Simulation summary

| crystal | space group | functional | conduction-band density-of-states effective mass [mₑ] | Nc at 300 K [per cm³] | energy offset of the second conduction band from the first [eV] | mh* [mₑ] | valence-band density-of-states effective mass [mₑ] | 300 K effective density of valence-band states NV [per cm³] |
|---|---|---|---|---|---|---|---|---|
| C12H8ClN3OS | P-1 | r2SCAN+rVV10 | 5.4 | 3.1e+20 | 0.01 | 24 | 10 | 8.2e+20 |
| C14H10ClNO3S | P-1 | r2SCAN+rVV10 | 12 | 1e+21 | 0.01 | 5.1 | 5.1 | 2.9e+20 |